Simulation summary

B4 MgO, N at the O position, N doping level: 4.17% by DFT (r2SCAN) → total magnetic moment per cell 1 Bohr magnetons, max. atomic spin moment m_s 0.618 Bohr magnetons
B2AsSb [#160], neutral Sb vacancy, 28-site supercell by DFT (r2SCAN) → total magnetic moment per cell 1 Bohr magnetons, max. atomic spin moment m_s 0.364 Bohr magnetons
GaAlN2 [#156], Cd at the Ga position, on 1 of 9 sublattice sites by RPBE → total magnetic moment per cell 0.996 Bohr magnetons, max. atomic spin moment m_s 0.202 Bohr magnetons
Cd3Hg2S5 [R3m], Bi substituting for S (site 1 of 5), 5% Bi by r²SCAN+rVV10 (remark: doubtful: the moment doesn't fit the electron count, so bands are partly filled on this k-mesh) → total magnetic moment per cell 0.778 Bohr magnetons, max. atomic spin moment m_s 0.162 Bohr magnetons
AlN, Si at the Al position in a sheet, on 1 of 16 sublattice sites by DFT (PBE) (remark: doubtful: the k-mesh, or the interpolation on it, may be too coarse) → total magnetic moment per cell 0.473 Bohr magnetons, max. atomic spin moment m_s 0.007 Bohr magnetons
2H-CuInO2 [P63/mmc], neutral In vacancy, 32-atom cell by WC → total magnetic moment per cell 2.999 Bohr magnetons, max. atomic spin moment m_s 0.217 Bohr magnetons
cubic AlAs, neutral antisite Al on the As sublattice, 32-site supercell by DFT (PBEsol) (remark: doubtful: the moment doesn't fit the electron count, so bands are partly filled on this k-mesh) → total magnetic moment per cell 1.808 Bohr magnetons, max. atomic spin moment m_s 0.133 Bohr magnetons
NaCuSe [Cmme], Ni substituting for Cu, under +0.8% of biaxial strain in the (110) plane, 1 in 8 by AM05 → total magnetic moment per cell 1.074 Bohr magnetons, max. atomic spin moment m_s 0.693 Bohr magnetons
Ga2Al3P3As2 [#8], neutral Ga vacancy (next to 2 As and 2 P), 30-site supercell by DFT (PBEsol) (remark: doubtful) → total magnetic moment per cell 0.072 Bohr magnetons, max. atomic spin moment m_s 0.021 Bohr magnetons
SiGe [#156], neutral Ge vacancy (site 1 of 3), biaxially strained by +1.5% in the (0001) plane ({111} in cubic notation), cell of 24 atoms by DFT (PBEsol) → total magnetic moment per cell 0.082 Bohr magnetons, max. atomic spin moment m_s 0.008 Bohr magnetons
CrAsBr [R3m], Si substituting for As (site 2 of 2), 25% Si by PW91 → total magnetic moment per cell 9 Bohr magnetons, max. atomic spin moment m_s 2.593 Bohr magnetons
K2PdCl4 [#123], neutral Cl vacancy, +0.75% biaxial strain in the (001) plane, 28-atom supercell by DFT (PBEsol) → total magnetic moment per cell 1 Bohr magnetons, max. atomic spin moment m_s 0.512 Bohr magnetons
wurtzite GaN [#186], Si at the N position, on 1 of 18 sublattice sites by PBE+D3(BJ) (remark: doubtful: the moment doesn't fit the electron count, so bands are partly filled on this k-mesh) → total magnetic moment per cell 0.776 Bohr magnetons, max. atomic spin moment m_s 0.132 Bohr magnetons
SnGe2SiO8 [#44], neutral Ge vacancy (site 2 of 2), 36-site supercell by DFT (PBEsol) → total magnetic moment per cell 3.925 Bohr magnetons, max. atomic spin moment m_s 0.683 Bohr magnetons
CuInGeSe4 [#82], neutral In vacancy, 35-site supercell by DFT-LDA (remark: doubtful: the moment doesn't fit the electron count, so bands are partly filled on this k-mesh) → total magnetic moment per cell 1.806 Bohr magnetons, max. atomic spin moment m_s 0.215 Bohr magnetons
rhodochrosite (MnCO3) [R-3c], neutral C vacancy, 40-atom cell by DFT (PBE) → total magnetic moment per cell 2 Bohr magnetons, max. atomic spin moment m_s 4.196 Bohr magnetons
Al3GaN4 [#221], Ti at the Ga position, on 1 of 4 sublattice sites by DFT (PBEsol) → total magnetic moment per cell 0.999 Bohr magnetons, max. atomic spin moment m_s 0.759 Bohr magnetons
Li2TaNbO6 [#146], neutral Nb vacancy, 40-site supercell by DFT (r2SCAN) → total magnetic moment per cell 5 Bohr magnetons, max. atomic spin moment m_s 0.909 Bohr magnetons
In2Ga2Se3Te [#156], Mn at the In position (site 1 of 2), on 1 of 8 sublattice sites by rSCAN (remark: doubtful) → total magnetic moment per cell 4.014 Bohr magnetons
Ta2O5 [#12], N at the O position (site 2 of 3), on 1 of 20 sublattice sites by DFT (PBEsol) → total magnetic moment per cell 1 Bohr magnetons, max. atomic spin moment m_s 0.552 Bohr magnetons
Lu2FeAl3 [#166], neutral Lu vacancy, 24-site supercell by DFT (PBE) (remark: doubtful) → total magnetic moment per cell 7.04 Bohr magnetons
ScInO3 [#148], neutral In vacancy, 40-site supercell by DFT-LDA → total magnetic moment per cell 3 Bohr magnetons, max. atomic spin moment m_s 0.550 Bohr magnetons
Mg2Zn5O7 [R3m], Ag substituting for Zn (site 5 of 5), 1 in 15 by DFT (PBE) (remark: doubtful: the moment doesn't fit the electron count, so bands are partly filled on this k-mesh) → total magnetic moment per cell 0.748 Bohr magnetons, max. atomic spin moment m_s 0.191 Bohr magnetons
cubic SrHfO3 [#221], Bi at the Hf position, on 1 of 8 sublattice sites by DFT (PBE) (remark: doubtful) → total magnetic moment per cell 0.407 Bohr magnetons, max. atomic spin moment m_s 0.060 Bohr magnetons
Ga6P5As [P3m1], neutral P vacancy (site 2 of 5), 36-atom cell by DFT (r2SCAN) (remark: doubtful) → total magnetic moment per cell 0.250 Bohr magnetons, max. atomic spin moment m_s 0.022 Bohr magnetons
NaH2N [Fddd], C substituting for N, 1 in 8 by PBE+D3(BJ) → total magnetic moment per cell 1 Bohr magnetons, max. atomic spin moment m_s 0.902 Bohr magnetons
KFeCl4 [#14], neutral Cl vacancy (site 2 of 4), 24-site supercell by DFT (r2SCAN) → total magnetic moment per cell 19 Bohr magnetons, max. atomic spin moment m_s 3.903 Bohr magnetons
Ga4Se3S [#156], Ge at the Ga position (site 1 of 4), on 1 of 16 sublattice sites by PBE+D3(BJ) (remark: doubtful: the moment doesn't fit the electron count, so bands are partly filled on this k-mesh) → total magnetic moment per cell 0.556 Bohr magnetons, max. atomic spin moment m_s 0.076 Bohr magnetons
spinel Hf3N4, neutral Hf vacancy (6-fold site), 28-site supercell by DFT (PBEsol) (remark: doubtful: the moment doesn't fit the electron count, so bands are partly filled on this k-mesh) → total magnetic moment per cell 0.760 Bohr magnetons, max. atomic spin moment m_s 0.088 Bohr magnetons
Sc2InGaO6 [#146], neutral Sc vacancy (site 1 of 2), 40-site supercell by DFT-LDA → total magnetic moment per cell 3 Bohr magnetons, max. atomic spin moment m_s 0.458 Bohr magnetons
MnBi2Te4, neutral antisite Bi on the Mn sublattice in a sheet, 28-site supercell by DFT (PBE) (remark: doubtful: the moment doesn't fit the electron count, so bands are partly filled on this k-mesh) → total magnetic moment per cell 15.46 Bohr magnetons, max. atomic spin moment m_s 4.503 Bohr magnetons
Ga3AlAs2Sb2 [#160], neutral antisite As on the Ga sublattice (next to 3 As and 1 Sb), 32-site supercell by DFT (PBE) → total magnetic moment per cell 0.073 Bohr magnetons, max. atomic spin moment m_s 0.008 Bohr magnetons